When SrLa3Te4(010) (Cmmm) is calculated with r2SCAN+rVV10, the surface energy σ is 0.6 J m⁻².
When NaCl-type SrO(100) is calculated with DFT-r2SCAN, the surface energy σ is 0.6 J m⁻².